First-principles data

a single Mo adatom on freestanding graphene with a six-atom vacancy where one complete ring is removed was studied in RPBE on r2SCAN+rVV10 geometries (remark: the same calculation in r2SCAN+rVV10 missed its lab check), where its maximum binding energy over all sites, relative to the free atom (positive = bound) equals 7.82 eV and its most favourable site energy, adatom on the perfect sheet taken as zero equals -8.00 eV.
Within HSE06+rVV10 on r2SCAN+rVV10 geometries, single Sn atom on freestanding 1T-TiS2 monolayer with one S vacancy in the top S layer (remark: the same calculation in r2SCAN+rVV10 missed its lab check) is found to have a maximum binding energy over all sites, relative to the free atom (positive = bound) of 3.07 eV, a relative energy of the permeation transition state (reference: isolated atom) of -0.14 eV, a most favourable site energy, adatom on the perfect sheet taken as zero of 0.07 eV and a transition-state energy for passing through the sheet, relative to an adatom on the pristine sheet of 3.01 eV.
Au single atom on defective free-standing 1H-MoS2 monolayer with a seven-atom vacancy (1 Mo + its 6 S neighbours) was studied in RPBE on r2SCAN+rVV10 geometries (remark: the same calculation in r2SCAN+rVV10 missed its lab check; the empty opening is metastable), where its maximum binding energy over all sites, relative to the free atom (positive = bound) equals 4.85 eV and its most favourable site energy, adatom on the perfect sheet taken as zero equals -4.52 eV.
1T-PtSe2 monolayer, free-standing, with adjacent upper-face and lower-face Se vacancies at minimum separation and one K atom was studied in r2SCAN+rVV10 (remark: this method missed its lab check), where its maximum binding energy over all sites, relative to the free atom (positive = bound) equals 3.19 eV, its relative energy of the permeation transition state (reference: isolated atom) equals -0.64 eV, its energy relative to bulk K at its deepest site equals -2.27 eV, its energy relative to bulk K at the transition state for passing through equals 0.28 eV, its most favourable site energy, adatom on the perfect sheet taken as zero equals -1.15 eV and its transition-state energy for passing through the sheet, relative to an adatom on the pristine sheet equals 1.39 eV.
The Mn_Al + H_i defect complex in aluminum [#225] (108-site supercell) was studied in PBEsol on rescaled r2SCAN geometries (remark: not checked against measurements; takes r2SCAN's k-mesh correction, which is too large for this functional; the functionals find different magnetic states; may not be converged with the k-mesh), where its binding energy (most stable structure identified, positive for attraction and negative for repulsion) equals 0.229 eV.
Within rev-vdW-DF2 on r2SCAN+rVV10 geometries, single Mg atom on freestanding 1T-PtSe2 monolayer with one Se vacancy in the top Se layer (remark: the same calculation in r2SCAN+rVV10 missed its lab check) is found to have a maximum binding energy over all sites, relative to the free atom (positive = bound) of 2.16 eV, a relative energy of the permeation transition state (reference: isolated atom) of -0.84 eV, a most favourable site energy, adatom on the perfect sheet taken as zero of -1.44 eV and a transition-state energy for passing through the sheet, relative to an adatom on the pristine sheet of -0.12 eV.
a single Co atom on free-standing graphene with a V4 pore formed by removing a C atom together with its three nearest neighbours, 6 rim atoms each capped by one H was studied in r2SCAN+rVV10 (remark: this method missed its lab check), where its maximum binding energy over all sites, relative to the free atom (positive = bound) equals 2.04 eV, its relative energy of the permeation transition state (reference: isolated atom) equals -1.21 eV, its energy relative to bulk Co at its deepest site equals 2.86 eV, its energy relative to bulk Co at the transition state for passing through equals 3.69 eV, its most favourable site energy, adatom on the perfect sheet taken as zero equals -1.21 eV and its transition-state energy for passing through the sheet, relative to an adatom on the pristine sheet equals -0.38 eV.
one K atom on a substrate-free InSe single layer with an isolated Se vacancy in the uppermost Se plane was studied in HSE06+rVV10 on r2SCAN+rVV10 geometries (remark: the same calculation in r2SCAN+rVV10 missed its lab check), where its maximum binding energy over all sites, relative to the free atom (positive = bound) equals 2.38 eV, its relative energy of the permeation transition state (reference: isolated atom) equals 0.86 eV, its most favourable site energy, adatom on the perfect sheet taken as zero equals -0.80 eV and its transition-state energy for passing through the sheet, relative to an adatom on the pristine sheet equals 2.44 eV.